| compound | system | functional | remark | result |
|---|---|---|---|---|
| a-In–Ga–Zn–O with cation ratio In:Ga:Zn = 3:1:1 | O atom (bonded to 3 In and 1 Zn; 3.12 Å from the defect) at an O vacancy holding one H (charge -1; as H on metal; the missing O was bonded to 3 In; nearest metals In at 1.8 Å, In at 1.9 Å, In at 2.1 Å, Ga at 3.5 Å and In at 3.7 Å) | HSE06 on r2SCAN geometries | such values missed their lab check; a learned potential made the glass; it may ionize in a larger cell; metals trap two of the electrons, and in HSE06 such forms are almost never as stable as charge +1 | ¹⁷O C_Q -1.21 MHz |
| a-In–Ga–Zn–O with cation ratio In:Ga:Zn = 4:2:3 | O atom (bonded to 1 In and 2 Ga; 2.68 Å from the defect) at interstitial H (charge -1; as a hydroxyl; nearest metals Zn at 2.3 Å, Ga at 2.3 Å, Zn at 2.6 Å, Zn at 2.7 Å and In at 2.7 Å) | HSE06 on r2SCAN geometries | such values missed their lab check; a learned potential made the glass; metals trap two of the electrons, and in HSE06 such forms are almost never as stable as charge +1 | ¹⁷O C_Q 5.13 MHz |
| amorphous indium-zinc oxide (1:3 In:Zn) | O atom (bonded to 1 In and 3 Zn; 3.30 Å from the defect) at interstitial H (charge -1; as a hydroxyl; nearest metals Zn at 2.3 Å, Zn at 2.4 Å, Zn at 2.5 Å, Zn at 2.7 Å and Zn at 2.9 Å) | LAK on r2SCAN geometries | such values missed their lab check; a learned potential made the glass; it may ionize in a larger cell; metals trap two of the electrons, and in HSE06 such forms are almost never as stable as charge +1; includes a lasting rearrangement of the glass | ¹⁷O C_Q 2.70 MHz |
| a-In–Ga–Zn–O with cation ratio In:Ga:Zn = 10:1:1 | O atom (bonded to 4 In; 3.51 Å from the defect) at an O vacancy holding one H (charge +1; as H on metal; the missing O was bonded to 4 In; nearest metals In at 2.2 Å, In at 2.2 Å, In at 2.3 Å, In at 2.3 Å and In at 3.4 Å) | HSE06 on r2SCAN geometries | such values missed their lab check; a learned potential made the glass | ¹⁷O C_Q 2.01 MHz |
| low-density non-crystalline InGaZnO4 (mass density 5.53 g/cm³) | O atom (bonded to 2 Ga and 1 Zn; 3.41 Å from the defect) at an O vacancy holding one H (charge -1; as H on metal; the missing O was bonded to 1 In, 2 Ga and 1 Zn; nearest metals Ga at 1.8 Å, In at 2.5 Å, Ga at 2.5 Å, Zn at 2.7 Å and Zn at 2.9 Å) | LAK on r2SCAN geometries | such values missed their lab check; a learned potential made the glass; it may ionize in a larger cell; metals trap two of the electrons, and in HSE06 such forms are almost never as stable as charge +1; includes a lasting rearrangement of the glass | ¹⁷O C_Q 4.69 MHz |
| amorphous indium-zinc oxide (5:1 In:Zn) | O atom (bonded to 4 In; 2.86 Å from the defect) at an O vacancy (charge +2; the missing O was bonded to 3 In; nearest metals In at 2.0 Å, In at 2.3 Å, In at 2.7 Å, In at 3.2 Å and In at 3.3 Å) | LAK on r2SCAN geometries | such values missed their lab check; a learned potential made the glass | ¹⁷O C_Q -1.48 MHz |
| a-In–Ga–Zn–O with cation ratio In:Ga:Zn = 1:3:6 | O atom (bonded to 3 Ga; 2.95 Å from the defect) at interstitial H (charge +1; as a hydroxyl; nearest metals Zn at 2.4 Å, Ga at 2.5 Å, Zn at 2.6 Å, Zn at 2.8 Å and Zn at 2.9 Å) | HSE06 on r2SCAN geometries | such values missed their lab check; a learned potential made the glass | ¹⁷O C_Q 5.74 MHz |
| a-In–Ga–Zn–O with cation ratio In:Ga:Zn = 2:2:1 | O atom (bonded to 1 Ga and 2 Zn; 1.62 Å from the defect) at interstitial H (charge -1; as a hydroxyl; nearest metals Ga at 2.4 Å, Zn at 2.6 Å, Zn at 2.6 Å, In at 2.8 Å and Ga at 2.9 Å) | LAK on r2SCAN geometries | such values missed their lab check; a learned potential made the glass; it may ionize in a larger cell; metals trap two of the electrons, and in HSE06 such forms are almost never as stable as charge +1 | ¹⁷O C_Q -3.47 MHz |
| amorphous In-Ga-Zn oxide (In:Ga:Zn = 2:1:2) | O atom (bonded to 4 In at 2.15 to 2.24 Å), defect-free, quenched sample 3 | LAK on r2SCAN geometries | such values missed their lab check; a learned potential made the glass | ¹⁷O C_Q 2.24 MHz |
| a-In–Ga–Zn–O with cation ratio In:Ga:Zn = 1:2:1 | O atom (bonded to 1 Ga and 3 Zn; 3.48 Å from the defect) at interstitial H (charge +1; as a hydroxyl; nearest metals Zn at 2.3 Å, Ga at 2.5 Å, In at 2.7 Å, Zn at 2.8 Å and Ga at 3.0 Å) | HSE06 on r2SCAN geometries | such values missed their lab check; a learned potential made the glass; includes a lasting rearrangement of the glass | ¹⁷O C_Q 1.45 MHz |
| amorphous In-Ga-Zn oxide (In:Ga:Zn = 1:3:2) | O atom (bonded to 2 Ga; 1.70 Å from the defect) at interstitial H (charge -1; as a hydroxyl; nearest metals Ga at 2.3 Å, Zn at 2.6 Å, Ga at 2.7 Å, Zn at 2.9 Å and Zn at 3.3 Å) | r2SCAN meta-GGA | such values missed their lab check; a learned potential made the glass; metals trap two of the electrons, and in HSE06 such forms are almost never as stable as charge +1 | ¹⁷O C_Q 4.19 MHz; electric field gradient asymmetry parameter 0.89 |
| amorphous In-Zn oxide (In:Zn = 1:1) | O atom (bonded to 3 In and 1 Zn; 1.74 Å from the defect) at interstitial H (charge -1; as a hydroxyl; nearest metals In at 2.6 Å, In at 2.6 Å, Zn at 2.7 Å, In at 2.7 Å and In at 2.9 Å) | LAK on r2SCAN geometries | such values missed their lab check; a learned potential made the glass; it may ionize in a larger cell; metals trap two of the electrons, and in HSE06 such forms are almost never as stable as charge +1; the sign means little, as η is near 1 | ¹⁷O C_Q 2.43 MHz |